An H atom (neighbours In at 1.76 Å (which has 4 O); nearest O at 2.71 and 2.75 Å) at interstitial H (charge -1; as H on metal; nearest metals In at 1.8 Å, Ga at 2.7 Å, Zn at 2.8 Å, Ga at 3.1 Å and In at 3.3 Å) in InGaZnO4 in a low-density amorphous state at 4.75 g/cm³ was studied in r²SCAN (remark: such values missed their lab check, which had only other elements; a learned potential made the glass; usually not the lowest form at this charge), where its C_Q(²H) equals 0.053 MHz and its EFG asymmetry parameter η equals 0.10.